Simulation summary

We ran GGA-PBE on HfTa2Mo3C6 (Pm) and found that its cell volume per atom is 11.0 Å^3/atom. When a sheet of rhombohedral Bi2Se3 (R-3m) (1 layer) is calculated with PBE+D3(BJ), the cleavage energy is 0.41 J m-2. We ran r2SCAN+rVV10 on SbGaSe2Te (C2/m) and found that its D(E) averaged from about 0.2 eV below to about 0.2 eV above E$_F$ is 0.287 states/eV per atom. We ran r²SCAN on the (010) surface of orthorhombic CaCl2 (Pnnm) (9.7 Å film) and found that its VBM depth below vacuum is 8.12 eV. When a (110) surface slab of barium yttrium niobate (thickness ~9 Å, Te replacing the outermost O atoms) is calculated with GGA-PBEsol, the work function Φ is 4.17 eV. We ran GGA-PBEsol on the (110) facet of tetragonal IrMn (P4/mmm) (9.2 Å thick layer) (remark: doubtful) and found that its work function Φ is 5.01 eV. When tetragonal IrCo$_2$Ga$_3$ (P4/mmm) is calculated with GGA-PBEsol, the D(E) averaged from about 0.4 eV below to about 0.4 eV above E$_F$ is 0.461 states/eV per atom, the electron spin polarization in an energy window around E$_F$ is 9.65 % and the highest spin magnetic moment among all atomic sites is 0.298 μ_B. When the (111) surface of L12 TiCo3 (Pm-3m) (4.1 Å film) is calculated with GGA-PBEsol (remark: doubtful), the work function Φ is 4.65 eV.